Within HSEsol, K2S (Fm-3m) is found to have a magnetic moment of 0.00 μB/atom.
Mg(OH)2·H2O (P21) was studied in r2SCAN+D3, where its magnetic moment equals 0.00 μB/atom.
UK2Cl6 (I4/mmm) was studied in r2SCAN+rVV10, where its cell volume per atom equals 32.0 A^3/atom.
Ti2O3 (C2/c) was studied in r2SCAN+U+rVV10, where its magnetic moment equals 0.00 μB/atom.